We ran PBEsol on tetragonal Mo<sub>4</sub>V<sub>3</sub> (#139) and found that its lowest q = 0 optical phonon frequency ν<sub>opt</sub> (minus sign if imaginary) is 76.99 cm-1. When tetragonal Mo<sub>5</sub>Pt<sub>4</sub> (#139) is calculated with PET-OMAD-S (machine-learned potential), the lowest q = 0 optical phonon frequency ν<sub>opt</sub> (minus sign if imaginary) is 111.6 cm-1.